Formula; Case; Functional; Remark; Result
fcc Ir(111) / one sheet of 2H-MoS2 / fcc Ir(111) junction; listed from the bottom up, matched at 4:3:4 surface cells, strained by up to 0.7%, each crystal's close-packed rows turned from the last one's by 30° then 30°, the two leads aligned, taking the sheet's zigzag rows; r2SCAN+rVV10; an idealized interface; "interlayer spacing (between the 2H-MoS2 and the upper Ir) 2.28 Å; shortest S-Ir distance (between the 2H-MoS2 and the upper Ir) 2.36 Å; shortest Mo-Ir distance (between the 2H-MoS2 and the upper Ir) 3.87 Å"
Si-Si bond oxidation in an aqueous medium with HO2⁻ as the oxidant (silicon represented by a Si(OH)3-SiH3 cluster); stepwise oxidative pathway, 1 M etchant, 6 added explicit waters; ωB97M-V/SMD//B3LYP-D4; this method missed its lab check; "ΔG‡ at 25 °C (maximum rise in G from the reactants or any prior minimum) 39.6 kJ/mol; log10 of the Eyring rate constant per bond (s⁻¹) at 25 °C and 1 M etchant 5.9; decimal logarithm of the second-order Eyring rate coefficient per bond in dm³ mol⁻¹ s⁻¹ at 25 °C and infinite dilution 7.5"